- Cl1 O1 Sb1 (space group Pnma): r2SCAN+D4 heat of formation -1.29 eV per atom; vs expt.: Cl1 O1 Sb1 (P21/c): formation enthalpy -374 kJ/mol (single crystal, 298 K)
- Mg2Rh5GaB2 (space group P4/mbm): r2SCAN meta-GGA heat of formation -0.71 eV per atom
- Be1 Ca1 Si1 (space group P-6m2): r2SCAN meta-GGA heat of formation -0.37 eV per atom
- Na1 O4 Sc1 Zn2 (space group R3m): HSE06 hybrid DFT heat of formation -2.25 eV per atom
- Ge1 Li2 S4 Sn1 (space group Ama2): r2SCAN+rVV10 heat of formation -0.88 eV per atom
- Cu1 Na2 P1 (space group Cmcm): optB86b-vdW heat of formation -0.39 eV per atom
- RbPb2Cl5 (space group I4/mcm): DFT (PBEsol) heat of formation -1.43 eV per atom
- NaZnInCl4 (space group Pnma): r2SCAN+rVV10 heat of formation -1.48 eV per atom